Task: estimate the r2SCAN+rVV10 with HSE06 band edges result for a substitutional Rh impurity at the Cd site in cadmoselite (CdSe) (μ_i = μ_i(pure element) for every species) (remark: not checked against measurements).
Answer: formation energy with the Fermi level at midgap 2.41 eV and preferred defect charge q with the electron chemical potential at mid-gap 0.00 e

Task: estimate the rev-vdW-DF2 result for Al(CH3CH(CH2)CH3)(hfac) adsorbed on Al/Cu-terminated θ-CuAl2(101) (hfac: hexafluoroacetylacetonate).
Answer: smallest bond length between Al of the adsorbate and Cu of the surface 2.41 Å, shortest Al_ads–Al_surf distance 2.98 Å, smallest bond length between O of the adsorbate and Al of the surface 1.95 Å, smallest bond length between C of the adsorbate and Al of the surface 2.15 Å, internal Al-C bond length of the adsorbate 1.97 Å and d_max(C-C) within the adsorbate 1.54 Å

Q: What does r2SCAN on r2SCAN+rVV10 geometries give for the reaction Si-CH3 + HBr → Si-Br + CH4 of one molecule with one Si-CH3 bond in OSG (SiCOH) with one methyl group per Si atom (modeled as Si₂₂C₂₂O₃₃H₆₆) (3 typical bonds, averaged) (remark: the same calculation in r2SCAN+rVV10 missed its lab check on reaction energies; the glass is a bond-switching model)?
A: The net reaction energy (zero at infinitely separated molecule and glass, byproduct evolved as free gas, exothermic negative) is -0.99 eV.

Q: What does r2SCAN molecular dynamics give for the recoil ejection of O from the surface of surface obtained by adding 6.3 O atoms per nm² to bare Al(100) (11.14 eV primary knock-on atom O in the topmost position, 3 O–Al bonds to the slab, directed along the normal toward vacuum, 1.27 nm² cell, 0 K, one simulation)?
A: The force pulling the O atom back toward the surface at 4.72 fs is 4.02 eV/Å, the force pulling the O atom back toward the surface at 9.95 fs is 5.63 eV/Å, the force pulling the O atom back toward the surface at 15.13 fs is 4.44 eV/Å, the force pulling the O atom back toward the surface at 22.81 fs is 2.43 eV/Å, the force pulling the O atom back toward the surface at 32.21 fs is 1.26 eV/Å and the force pulling the O atom back toward the surface at 41.24 fs is 0.84 eV/Å.

Task: estimate the r2SCAN+rVV10 result for a short-circuited capacitor of tetragonal P4mm KNbO₃(001) with Co-terminated CoAl(001) electrodes (16 cation planes thick, ending in NbO2 below and KO above, CsCl-type CoAl strained to fit the film, abrupt single-domain model, polarized toward the top interface, reached by spontaneous reversal from the opposite polarity, at the interface that the polarization points toward) (remark: not checked against measurements).
Answer: density of atomic contacts across the interface between film-side O and electrode-side Co 6.3 per nm², shortest O(film)–Co(electrode) distance 1.94 Å, average length of interfacial contacts between O atoms of the film and Co atoms of the electrode 1.94 Å, density of atomic contacts across the interface between film-side K and electrode-side Co 31.7 per nm², shortest K(film)–Co(electrode) distance 2.38 Å and average length of interfacial contacts between K atoms of the film and Co atoms of the electrode 3.30 Å

Task: estimate the r2SCAN result for an O atom (bonded to 3 In; 3.46 Å from the defect) at an O vacancy (charge +2; the missing O was bonded to 3 In; nearest metals In at 2.3 Å, In at 2.5 Å, In at 3.0 Å, In at 3.6 Å and In at 3.7 Å) in amorphous indium-zinc oxide (5:1 In:Zn) (remark: such values missed their lab check; a learned potential made the glass; includes a lasting rearrangement of the glass).
Answer: ¹⁷O quadrupolar coupling constant C_Q -3.96 MHz and asymmetry parameter η of the electric field gradient tensor 0.69

Q: What does r2SCAN+rVV10 give for Hf₀.₅Zr₀.₅O₂ in the tetragonal P42/nmc structure with Ba replacing 3.12% of the cations, charge-balanced by vacancies on 1.56% of the O sites (on a (111) polar-phase template at 0% epitaxial strain, in its own energetically favored orientation, one Zr₁₆Hf₁₅BaO₆₃ quasirandom configuration) (remark: this method missed its lab check; the tetragonal cell is distorted, and is tetragonal only on average)?
A: The energy relative to the polar orthorhombic Pca2_1 film is 42.1 meV per formula unit.

Q: What does ωB97M-V/SMD//B3LYP-D4 give for H₃O⁺-promoted acid hydrolysis of the Si-Cl bond of the halogen-etched Si model cluster Si(SiH₃)₃-Cl in water (associative pathway, 4 additional explicit waters, etchant concentration 1 mol/L) (remark: this method missed its lab check; probably too high, as the hydronium must stay beside the bond)?
A: The E_elec(RC) rel. to isolated reactants is -29.5 kJ mol⁻¹, the TS1 electronic energy relative to the free reactants (Si-O bond forms) is -19.7 kJ mol⁻¹, the E_el(adduct intermediate) − E_el(separated reactants) is -22.7 kJ mol⁻¹, the ΔE‡_elec (separated reactants → TS2, Si–Cl bond rupture, 2 × H transfer) is -9.8 kJ mol⁻¹ and the electronic energy of the post-reaction complex with respect to the separated reactants is -20.8 kJ mol⁻¹.

Task: estimate the HSE06 result for the Ga vacancy next to a substitutional Mn impurity at the Ga site in wurtzite GaN (charge +1, spin 2, about C1 symmetry, nucleus: Ga with 4 N at 1.93 to 1.96 Å, 6.11 Å from the atom with the most spin) (remark: a state with opposed spins is lower; the ground state is unsure; the isotropic part lacks core polarization).
Answer: ⁶⁹Ga A-tensor eigenvalue of least magnitude -24.2 MHz, gallium-69 hyperfine parameter along the principal axis of second-strongest coupling -24.7 MHz and largest-magnitude principal value of the ⁶⁹Ga hyperfine tensor -25.2 MHz

Q: What does HISS give for a substitutional Fe impurity at the Y site in cubic O₃Y₂ in No. 206 (Y site with O coordination number 6 and average bond distance 2.28 Å, supercell moment 4 μB for charge +1, 5 μB for charge 0) (remark: such values missed their lab check)?
A: The FWHM at 0 K of the luminescence from electron capture by a centre of charge +1 is 0.68 eV.

Q: What does r2SCAN give for an O atom (bonded to 1 In and 2 Ga at 1.87 to 2.06 Å) in amorphous multicomponent oxide with In, Ga and Zn cations in a mole ratio of 5:1:3 (defect-free, melt-quenched sample 6) (remark: such values missed their lab check; a learned potential made the glass)?
A: The ¹⁷O quadrupolar coupling constant C_Q is -4.18 MHz and the asymmetry parameter η of the electric field gradient tensor is 0.84.

Q: What does LAK on r2SCAN+rVV10 geometries give for substitutionally doped 2H-MoSe₂ (P63/mmc, Cl on Se, site fraction 6.25%, N_Cl = 2.0×10²¹ cm⁻³) (layered bulk, q = 0 dopants in a periodic supercell, cell fixed at the host r2SCAN+rVV10 lattice, dopant site 3m, spin-orbit coupling not included) (remark: not checked against measurements; another form is close in energy, and other methods may prefer it; its carriers are neither clearly free nor bound)?
A: The valence-band shift ΔE_v relative to the undoped crystal, aligned at the host cores is -0.070 eV, the remaining spectral weight at the top of the valence band is 96 %, the proportion of the VBM wavefunction residing on Cl is 0.5 % and the E_v(minority spin) − E_v(majority spin) is 0.104 eV.